Simulation summary

r2SCAN+rVV10 gives the (101) facet of Sn2ZnCdAs4 (I-4) (a half layer of As termination above Zn, As and Sn, from the bulk band edges) an E_vac − E_VBM of 4.77 eV. HSE06 hybrid DFT gives the (10-1) surface of BaCaGeS4 (P21/m) (ending in Ca over 3 S, from the bulk band edges) an E_vac − E_VBM of 5.16 eV. r2SCAN meta-GGA predicts that the (01-1) facet of Ge2O3F2 (P-1) (F (out of OF2) termination above a half layer of Ge, OF (out of OF2) and O, from the bulk band edges) has an E_vac − E_VBM of 8.14 eV. r2SCAN+rVV10 predicts that the (110) facet of antiperovskite potassium auride oxide (a half layer of K termination above KAuO, from the bulk band edges) (remark: The ionisation energy lies outside the usual range, so it may be wrong) has an E_vac − E_VBM of 1.77 eV. HSE06 hybrid DFT predicts that the (010) facet of arsenopyrite-type rhodium diphosphide (P2_1/c) (P termination above Rh, from the bulk band edges) has an E_vac − E_VBM of 5.80 eV. r2SCAN meta-GGA predicts that the (010) facet of antimony tetroxide (Pnna) (a half layer of Sb termination above O, from the bulk band edges) has an E_vac − E_VBM of 5.61 eV. r2SCAN+U gives the (010) surface of V4OF11 (P1) (ending in 2 F over V2OF, from the bulk band edges) an E_vac − E_VBM of 7.58 eV. r2SCAN meta-GGA gives the (01-12) facet of WSrBa2O6 (R-3) (2 O termination above SrW, from the bulk band edges) an E_vac − E_VBM of 5.57 eV. r2SCAN+rVV10 gives the (101) surface of (H3O)CdCl3 (Pnma) (ending in Cl over 2 Cl, from the bulk band edges) an E_vac − E_VBM of 7.88 eV. HSE06 hybrid DFT gives the (311) facet of ScBiO4 (Cmmm) (O termination above O and BiSc, from the bulk band edges) an E_vac − E_VBM of 7.30 eV. HSE06 hybrid DFT predicts that the (001) surface of CaNb2O6 (C2/m) (ending in O over Nb, O and O, from the bulk band edges) has an E_vac − E_VBM of 7.52 eV. HSE06 hybrid DFT predicts that the (110) facet of copper vanadium selenide (P-43m) (a half layer of Cu2Se2 termination above CuVSe2, from the bulk band edges) has an E_vac − E_VBM of 5.00 eV. r2SCAN+U predicts that the (010) facet of Mn2ErO5 (Pbam) (Mn termination above O, from the bulk band edges) (remark: 4f levels left out) has an E_vac − E_VBM of 5.57 eV. r2SCAN meta-GGA gives the (110) facet of Mo2CaSrO8 (I-4m2) (2 O termination above SrMo, from the bulk band edges) an E_vac − E_VBM of 7.81 eV. HSE06 hybrid DFT predicts that the (001) facet of alpha-PbO2-type germanium dioxide (Pbcn) (O termination above Ge, from the bulk band edges) has an E_vac − E_VBM of 8.94 eV. HSE06 hybrid DFT gives the (01-1) facet of lithium perrhenate (P-1) (O termination above 2 O, from the bulk band edges) an E_vac − E_VBM of 9.00 eV. r2SCAN meta-GGA predicts that the (001) facet of BeCu2GeS4 (I-42m) (a half layer of Cu termination above 2 S, from the bulk band edges) has an E_vac − E_VBM of 4.52 eV. HSE06 hybrid DFT gives the (130) surface of Hg5O4Cl2 (Ibam) (ending in Cl over HgO2, from the bulk band edges) an E_vac − E_VBM of 7.06 eV. r2SCAN+U predicts that the (001) facet of low-temperature trivanadium pentoxide (2 O termination above 2 O and 2 V, from the bulk band edges) has an E_vac − E_VBM of 5.56 eV. r2SCAN+rVV10 gives the (010) facet of Sm(NH2SO3)3·2H2O (P-1) (3 H termination above NH2O, from the bulk band edges) (remark: 4f levels left out) an E_vac − E_VBM of 7.26 eV. r2SCAN meta-GGA gives the (10-10) facet of VNbSrO6 (P3) (a half layer of SrO2 termination above Nb, from the bulk band edges) an E_vac − E_VBM of 7.25 eV. HSE06 hybrid DFT gives the (011) facet of indium vanadate-III (2 O termination above 2 O and V, from the bulk band edges) an E_vac − E_VBM of 9.11 eV. HSE06 hybrid DFT predicts that the (001) facet of Zn5SeS4 (I-4m2) (a half layer of Zn termination above S, Zn and Se, from the bulk band edges) has an E_vac − E_VBM of 6.11 eV. HSE06 hybrid DFT predicts that the (10-10) facet of Rb3Sb2Br9 (P-3m1) (a half layer of RbBr termination above 2 Br, from the bulk band edges) has an E_vac − E_VBM of 5.66 eV. r2SCAN+rVV10 predicts that the (101) surface of MgBeTe2 (I-42d) (ending in half a plane of Te over Be, from the bulk band edges) has an E_vac − E_VBM of 6.43 eV. HSE06 hybrid DFT gives the (11-20) surface of SrSiTeO6 (P312) (ending in O over O and O, from the bulk band edges) an E_vac − E_VBM of 8.83 eV. HSE06 hybrid DFT gives the (10-10) facet of Ir2SrP2 (P3_221) (P termination above IrP, from the bulk band edges) an E_vac − E_VBM of 4.70 eV. HSE06 hybrid DFT gives the (010) facet of Ni3CuO4 (Cmmm) (O termination above 2 Ni, from the bulk band edges) an E_vac − E_VBM of 5.35 eV. r2SCAN meta-GGA gives the (1-32) surface of Lu4Zr3O12 (P1) (ending in Lu4Zr3O11 over O, from the bulk band edges) an E_vac − E_VBM of 5.79 eV. r2SCAN meta-GGA predicts that the (111) facet of bismuth platinate pyrochlore (3 O termination above O, from the bulk band edges) has an E_vac − E_VBM of 5.88 eV. HSE06 hybrid DFT gives the (101) facet of InCuSeS (I2_12_12_1) (S termination above In, from the bulk band edges) an E_vac − E_VBM of 5.90 eV. HSE06 hybrid DFT gives the (010) facet of MgNa2Cl4 (Pbam) (Cl termination above Na, from the bulk band edges) an E_vac − E_VBM of 7.81 eV.